First-principles data

HSE06 gives V_O with 2 La replacing 2 adjacent Hf near the a-HfO2/a-In2O3 interface (at a depth of 1.0 Å in amorphous HfO2 from interface 1) (remark: one site in one model; shallow levels aren't counted) a stable charge with the Fermi level at the VBM of amorphous In2O3 of 2 e and a stable charge with the Fermi level at the CBM of amorphous In2O3 of 0.00 e.

r²SCAN predicts that an O atom (bonded to 3 In at 2.03 to 2.13 Å) in In-Zn-O in the amorphous phase (In:Zn at. ratio 2:1) (pristine structure from quench run 1) (remark: such values missed their lab check; a learned potential made the glass) has a quadrupole coupling C_Q of ¹⁷O of 3.75 MHz and a field-gradient asymmetry η of 0.35.

transition-state theory on rev-vdW-DF2//r2SCAN+rVV10 predicts that (cyclopentadienyl)tris(dimethylamido)hafnium adsorbed on a full inhibitor layer of methanethiol (bound by MeSH + OH* → CH3S* + H2O; 3.3 per nm²) on a-HfO2 with a surface OH coverage of 6.7 per nm² (1.19 nm² periodic slab, gas held at 10 Pa) (remark: not checked against measurements; one patch of a glass that a learned potential made; with estimated vibrations) has a log10 of the equilibrium fractional coverage by the intact molecule, ignoring reactions (250 °C) of -7.6.

RPBE//rev-vdW-DF2 predicts that the reaction Ru(EtCp)(dmpd)(g) + 28 N2O(g) → Ru(s) + 14 CO2(g) + 10 H2(g) + 28 N2(g) (dmpd: 2,4-dimethylpentadienyl) (remark: this method missed its lab check, putting depositions too far uphill) has an electronic reaction energy of -65.03 eV, a reaction free energy with each gas at 1 bar (200 °C) of -83.37 eV, a reaction free energy with each gas at 1 bar (300 °C) of -86.56 eV and a reaction free energy with each gas at 1 bar (400 °C) of -89.82 eV.

PBEsol (partly with r2SCAN force constants) + T-matrix predicts that Ta(Si) in c-silicon (-1 charge state with 2 unpaired e⁻) (remark: not checked against measurements; leaves out scattering by the defect's spin or reorientation; from a small supercell, whose images affect the defect strongly) has a resonant phonon-scattering frequency of 1.7 THz.

ωB97M-V/SMD//B3LYP-D4 predicts that P–O bond cleavage by H2O in the PSG cluster model PO(OH)2-OPO(OH)2 in aqueous solution (3 additional explicit water molecules, pure water, direct pathway without an adduct) (remark: this method missed its lab check) has a Gibbs energy barrier at 25 °C (largest rise from the reactants or any minimum reached first) of 103.3 kJ/mol and a log10 of the Eyring rate per bond in s⁻¹ (25 °C, in pure water) of -5.3.

scalar-relativistic r2SCAN gives the Na–Hg pair (neutral atoms, isolated) (best candidate found for the electronic ground state) a highest occupied orbital energy (2 Å apart) of -2.81 eV, a highest occupied orbital energy (2.2 Å apart) of -2.85 eV, a highest occupied orbital energy (2.4 Å apart) of -2.89 eV, a highest occupied orbital energy (2.6 Å apart) of -2.94 eV, a highest occupied orbital energy (2.8 Å apart) of -2.98 eV and a highest occupied orbital energy (3 Å apart) of -3.03 eV.

transition-state theory with Eckart tunneling on PW6B95-D3(BJ)//ωB97X-D3(BJ) predicts that the homogeneous gas reaction in which SiF4 and Al(C2H5)3 swap ligands to yield SiF3CH2CH3 and Al(C2H5)2F (remark: not checked against measurements) has a log10 of the rate constant in cm³ molecule⁻¹ s⁻¹ (100 °C, high-pressure limit) of -19.0, a log10 of the rate constant in cm³ molecule⁻¹ s⁻¹ (200 °C, high-pressure limit) of -18.2, a log10 of the rate constant in cm³ molecule⁻¹ s⁻¹ (300 °C, high-pressure limit) of -17.6 and a log10 of the rate constant in cm³ molecule⁻¹ s⁻¹ (400 °C, high-pressure limit) of -17.2.

r2SCAN on HSE06 geometries predicts that N(i) in IGZO (P2/m) (Ga and Zn ordered in rows, charge +2, spin 1/2, about Cs symmetry, nucleus: Ga with 5 O at 1.83 to 2.09 Å, 2.47 Å from the atom with the most spin) (remark: the sign means little, as η is near 1) has a quadrupole coupling eQVzz/h of ⁶⁹Ga of -34.8 MHz.

RPBE//rev-vdW-DF2 predicts that CH3C(CH)CH2 surface species on a Mo3Si(110) slab with silicon termination (remark: the same calculation in rev-vdW-DF2 missed its lab check) has a formation energy (against CH4(g) and H2(g)) of 4.50 eV.

PBEsol ΔSCF on r2SCAN+rVV10 geometries predicts that a Hf atom (bonded to 4 I, and to O of the surface) of intact adsorbed HfI4 on OH-terminated α-quartz SiO2(0001) with 9.7 OH nm⁻² as geminal silanols (adsorption density 0.70 nm⁻²) (remark: its lab check passed, but had no case like this; its calibration, in a metal, may not carry over; less sure for a transition metal in a compound) has a core-level Hf 4f7/2 binding energy (from the vacuum level of the adsorbate-free surface, calibrated to one measured line) of 22.23 eV.

scalar-relativistic CCSD(T) gives an isolated pair of neutral Se and Pt atoms (lowest electronic state found, relative to the separate atoms) (remark: not checked against measurements; lacks spin-orbit coupling, which matters here) an interaction energy (1.8 Å apart) of -0.473 eV and an interaction energy (2 Å apart) of -3.271 eV.

r2SCAN ΔSCF on r2SCAN+rVV10 geometries predicts that a C atom (bonded to 3 C, and to Ru of the surface) of intact adsorbed Ru(EtCp)2 on bare, unpassivated (110) RuAl (adsorption density 1.00 nm⁻²) (remark: its lab check passed, but had no case like this; partly dissociated, with a bond stretched by over 18%; at best metastable, as a reacted form is lower) has a core-level C 1s binding energy (from the Fermi level, calibrated to one measured line) of 284.34 eV.

r2SCAN+rVV10 predicts that O-deficient orthorhombic Pca2_1 Hf0.75Zr0.25O2 with uncompensated vacancies on 6.25% of the O sites (σ = 0, single SQS configuration, Hf24Zr8O60) has a density of 9.383 g/cm³ and an effective polar phonon frequency of 316 cm-1.

TASK on r2SCAN geometries predicts that boron-doped SiGe (F-43m) with a dopant concentration of 2.2×10²⁰ atoms/cm³ (0.926% of the germanium replaced) (long-range-ordered alloy, regularly spaced neutral dopants, constrained to the pristine r2SCAN cell, no SO coupling) (remark: not checked against measurements) has a band velocity relative to the undoped band's (corrected for the array's band folding, at the Fermi surface) of 0.99, a spectral weight kept by the unfolded band (at the Fermi surface) of 99 %, a share of the band on B (at the Fermi surface) of 0.6 % and a share of the band on the replaced atom before doping (at the Fermi surface) of 0.6 %.

transition-state theory on rev-vdW-DF2//r2SCAN+rVV10 gives the reaction MoCp2H2 → C10H11Mo* + H* (by C-H scission; MoCp2H2 = bis(cyclopentadienyl)dihydridomolybdenum) at a full inhibitor layer of butanethiol (bound by BuSH → C4H9* + S* + ½ H2; 2.7 per nm²) on bare W(110) (1.48 nm² cell, gas at 10 Pa) (remark: not checked against measurements; from a constrained structure, not a true saddle; the inhibitors move aside, over an unknown barrier; the top may be a constrained point on the way into the layer; with estimated vibrations) a log10 of the rate constant of the reaction from the adsorbed state in s⁻¹ (250 °C) of 1.5.

HSE06 ΔSCF on r2SCAN geometries predicts that a Ga atom (with a share of the trapped electrons; neighbours O at 1.84, 1.98 and 2.01 Å; nearest metal Zn at 2.45 Å; 1.68 Å from the defect) at an O vacancy (charge 0; the missing O was bonded to 1 In, 1 Ga and 1 Zn; nearest metals Zn at 1.5 Å, Ga at 1.7 Å, In at 2.1 Å, Ga at 2.9 Å and Zn at 3.5 Å) in amorphous mixed oxide of indium, gallium and zinc in the atomic proportions 2:1:1 (remark: not checked against measurements; a learned potential made the glass) has a core-level Ga 2p binding-energy shift (relative to its element's mean in the defect-free film) of -0.21 eV.

HSE06-D3(BJ)//r2SCAN+rVV10 gives the etch step (*N)2(*NH)SiF + H(g) → (*N)2SiF• + *NH2 (H• breaking the Si-N back bond (to *NH), from the N side) on β-Si3N4(0001) with surface densities of 6.0 NH2/nm² and 6.0 NH/nm² (1.50 nm² surface cell) (remark: not checked against measurements) an adsorption energy before reaction (negative if bound) of -0.03 eV.

RPBE-D3//r2SCAN+rVV10 predicts that OH adsorbed on monolayer MoS2 (freestanding) (adsorbed as the whole molecule, 0.72 per square nanometre) (remark: not checked against measurements) has an adsorption energy (negative if bound) of -0.53 eV.

HSE06 predicts that W on In's site with added H near the interface of amorphous Al2O3 on bixbyite In2O3(001) (0.9 Å into the bixbyite In2O3 from interface 1) (remark: one site in one model; the passivant doesn't stay bonded at the defect; its depth differs with its charge) has a net spin moment (charge state +2) of 2 μB and a largest Hirshfeld spin of one atom, on W (charge state +2) of 1.51 μB.

optB88-vdW//r2SCAN+rVV10 gives H2 adsorbed on amorphous TiO2 with 4.1 OH per nm², carrying the product of Mo(CO)6 → Mo(CO)5* + CO (1.46 nm² cell) (remark: not checked against measurements; one patch of a glass that a learned potential made) a molecular adsorption energy (negative if bound) of -0.09 eV.

B2GP-PLYP-D3(BJ)//ωB97X-D3(BJ) predicts that the gas-phase dissociative electron attachment e⁻ + SnMe2(OH) → SnMe2⁻ + OH (remark: not checked against measurements) has a thermochemical threshold energy at 0 K of 2.08 eV.

ωB97X-D3(BJ) predicts that gaseous ZrCp⁺ (triplet, cation of: (cyclopentadienyl)zirconium) has a zero-point energy of 2.288 eV.

ωB97M-V//ωB97X-D3(BJ) gives gaseous CHClI2 (name: chlorodiiodomethane) a vertical ionization energy of 9.39 eV.